Q: What does r²SCAN+rVV10 give for a (100)-oriented CsAlCl4 surface in Pnma, #62 (film thickness 11.6 Å)?
A: The calculated lowest direct band-gap energy E_dir is 6.093 eV.

In experiments on Mo3Si (Pm-3n), the Debye temperature is 450 K.
Task: estimate the DFT-HSE06 result for A15 Mo3Si in Pm-3n, #223.
Answer: polycrystalline Poisson's ratio ν (Hill average) 0.272, longitudinal sound velocity v_l (polycrystalline) 7.224 km/s, polycrystalline transverse sound velocity 4.041 km/s and Debye temperature Θ_D from the average sound velocity 551.2 K

Task: estimate the DFT-r2SCAN result for Ba5SrS6 in C2/m, #12.
Answer: hole conductivity effective mass (directional harmonic mean) 0.619 m0

Q: What does DFT (LDA) give for a zinc-on-titanium substitution (Zn_Ti) in D019 Ti3Al (1 in every 18 substituted) (remark: doubtful: it includes the strain energy of another functional's geometry)?
A: The substitutional energy is 0.27 eV.

Q: What does r²SCAN+rVV10 give for a (100)-oriented MnPdNiGa surface in I-4m2, #119 (film thickness 7.6 Å)?
A: The DOS within ~0.2 eV of E_F is 0.508 states/eV per atom, the spin polarization near the Fermi level is -11.54 % and the highest spin moment of any atom is 4.369 μB.

Task: estimate the HSEsol result for HfCo6Si6 in P6/mmm, #191.
Answer: DOS within ~0.4 eV of E_F 0.316 states/eV per atom

Q: What does DFT (LDA) give for Mn3PtS8 in R-3m, #166 (remark: doubtful: the moment doesn't fit the electron count, so bands are partly filled on this k-mesh)?
A: The calculated energy separation between the highest filled and lowest empty states is 0.000 eV.

Q: What does HISS give for a (101)-oriented ordered Zr2Ge0.5Si0.5 surface in P4/mcc, #124 (film thickness 4.1 Å) (remark: doubtful: it includes the strain energy of another functional's geometry)?
A: The surface energy σ is 2.16 J/m².

Task: estimate the DFT-HSE06 result for a (11-20)-oriented IrRhZn4Si2 surface in P-6m2, #187 (film thickness 6.0 Å) (remark: doubtful: it includes the strain energy of another functional's geometry).
Answer: surface energy σ 1.57 J/m²

Task: estimate the PET-OMAD-S (machine-learned potential) result for Zr2TaRh in P4/mmm, #123.
Answer: polycrystalline shear modulus in the Voigt-Reuss-Hill approximation 40.04 GPa, Young's modulus (Voigt–Reuss–Hill average) 109.8 GPa, C11 182.1 GPa, C12 149.3 GPa, C13 106.4 GPa and C33 196.7 GPa

Task: estimate the DFT-HSE06 result for a (110)-oriented MgPtIn surface in F-43m, #216 (film thickness 11.1 Å).
Answer: WF 4.00 eV

Task: estimate the DFT-r2SCAN result for Mg5SbZn3S9 in P1 (middle pair) (remark: doubtful: the cell, or its vacuum, may be too small for this result).
Answer: pair binding energy (negative = bound) -0.183 eV

Q: What does DFT-r2SCAN give for a (100)-oriented KP surface in P2_12_12_1, #19 (film thickness 6.0 Å)?
A: The E_vac − E_CBM is 1.62 eV.

Task: estimate the PET-OMAD-S (machine-learned potential) result for SrPdGa in P-62m, #189.
Answer: atomic volume 21.3 Å³ per atom

Task: estimate the DFT-r2SCAN result for CsCuCdSe2 in Cmme, #67.
Answer: hole conductivity effective mass (directional harmonic mean) 1.227 m0, polycrystalline shear modulus in the Voigt-Reuss-Hill approximation 9.27 GPa, Young's modulus (Voigt–Reuss–Hill average) 24.15 GPa, polycrystalline Poisson's ratio ν (Hill average) 0.302, longitudinal sound velocity v_l (polycrystalline) 2.518 km/s and polycrystalline transverse sound velocity 1.341 km/s

Task: estimate the DFT-PBEsol result for Sc4RhNi2 in R-3m, #166.
Answer: enthalpy of formation -0.54 eV/atom

Q: What does DFT-HSE06 give for La2Cu2O5 in Pbam, #55?
A: The DOS within ~0.4 eV of E_F is 0.182 states/eV per atom.

Task: estimate the DFT (LDA) result for a neutral nickel antisite on the aluminum site (Ni_Al) in NiAl6 in R-3, #148 (63-atom host supercell).
Answer: DOS within ~0.4 eV of E_F 0.379 states/eV per atom

Q: What does rev-vdW-DF2 give for MoVPtWSe8 in P2, #3?
A: The reflectance at 589 nm is 41.54 %, the 589 nm refractive index is 3.410, the extinction coefficient at 589 nm is 1.971, the 193 nm refractive index is 1.558 and the extinction coefficient at 193 nm is 1.811.

Task: estimate the DFT-r2SCAN result for a slab model of the (010) surface of MgIn3Sn2 (~14 Å thick, indexed on the ordered crystal's axes, outermost Sn replaced by Ga) (remark: doubtful).
Answer: WF 4.18 eV

Task: estimate the DFT-r2SCAN result for a tin-on-germanium substitution (Sn_Ge) (site 1 of 2) in Ba4Ge2O in P2_1/m, #11 (1 in every 8 substituted).
Answer: DOS within ~0.4 eV of E_F 0.289 states/eV per atom

Q: What does DFT-PBEsol give for Co4Pd3Pt2Ni4 in Cm?
A: The ρ is 12.30 g/cc, the average nearest-neighbor distance ⟨d_NN⟩ is 2.487 Å, the a is 13.21 Å, the b lattice parameter is 3.648 Å, the cell length c is 9.336 Å and the lattice angle β of the conventional cell is 134.9 deg.

Q: What does MS1 give for HfTi3C2N2 in P4mm, #99?
A: The calculated bandgap energy is 0.00 eV.

Q: What does DFT-PBEsol give for ordered TlCl0.6Br0.4 in C2/m, #12?
A: The atomic volume is 33.0 Å³ per atom.

Q: What does PET-OMAD-S (machine-learned potential) give for Lu2C3N6 in R32, #155?
A: The C44 is 27.81 GPa, the polycrystalline Poisson's ratio ν (Hill average) is 0.350, the longitudinal sound velocity v_l (polycrystalline) is 4.986 km/s, the polycrystalline transverse sound velocity is 2.394 km/s and the Debye temperature Θ_D from the average sound velocity is 326.9 K.

Task: estimate the rVV10 result for an antimony-on-selenium substitution (Sb_Se) (site 2 of 5) in Ga4Al4Te3Se5 in P3m1, #156 (1 in every 20 substituted) (remark: doubtful: the moment doesn't fit the electron count, so bands are partly filled on this k-mesh).
Answer: total magnetic moment per cell 0.778 μB and highest spin moment of any atom 0.104 μB

Task: estimate the GFN1-xTB (tight binding) result for a neutral germanium vacancy (Va_Ge) (site 2 of 2) in Ge in P4_2/mnm, #136 (48 atoms per supercell, pure elements as reference).
Answer: E_form 1.33 eV

Q: What does DFT-HSE06 give for a slab model of the (110) surface of TiRhAs (~8 Å thick, indexed on the ordered crystal's axes, outermost As replaced by Sb)?
A: The E_vac − E_CBM is 3.98 eV.

Task: estimate the MACE-MPA-0 (machine-learned potential) result for a tantalum-on-niobium substitution (Ta_Nb) (14-fold site) in Nb6CP2 in C2/m, #12 (1 in every 18 substituted).
Answer: substitutional energy 0.06 eV

Q: What does HLE16 give for a two-dimensional structure of Pd2GeO6 in C2/m, #12 (thickness of 2 layers)?
A: The ionization potential (IP) is 10.20 eV.

Task: estimate the DFT-PBEsol result for a phosphorus-on-oxygen substitution (P_O) (site 1 of 3) in n = 2 Ruddlesden–Popper Sr3Ti2O7 (1 in every 28 substituted).
Answer: substitutional energy 7.68 eV

Task: estimate the DFT-PBEsol result for a (010)-oriented ordered ZnSe0.2Te0.8 surface in Cm, #8 (film thickness 4.2 Å).
Answer: E_vac − E_CBM 3.02 eV